According to r²SCAN+U, Li3V4O8 (C2/m, no. 12) has an enthalpy of formation of -2.45 eV per atom. According to r²SCAN+rVV10, Na2ZnSiS4 (Pc) has an enthalpy of formation of -1.11 eV per atom. According to r²SCAN+rVV10, Tl3PS4 (Cmc21) has an enthalpy of formation of -0.47 eV per atom. At the r²SCAN level, MgMn6In2Ga2Sn2 (P6/mmm, no. 191) shows an enthalpy of formation of -0.08 eV per atom. According to r²SCAN, Cu3MnO5 (P-1) has an enthalpy of formation of -1.01 eV per atom. According to r²SCAN, spinel ZnCr2Se4 has an enthalpy of formation of -0.87 eV per atom. At the r²SCAN+rVV10 level, CoMoCl5 (P-1, no. 2) shows an enthalpy of formation of -1.12 eV per atom. According to r²SCAN+U, Fe(OH)2F (Cc, no. 9) has an enthalpy of formation of -1.60 eV per atom. According to GGA-PBE, LiSc2Al3 (P63/mmc) has an enthalpy of formation of -0.38 eV per atom. At the HSEsol level, Li2CdAl2Te5 (Cm, no. 8) shows an enthalpy of formation of -0.76 eV per atom. At the r²SCAN+U level, terbium chromate(V) (TbCrO4) (Cmc21, no. 36) shows an enthalpy of formation of -2.67 eV per atom. At the r²SCAN level, silver metaniobate (AgNbO3) (R-3, no. 148) shows an enthalpy of formation of -2.08 eV per atom.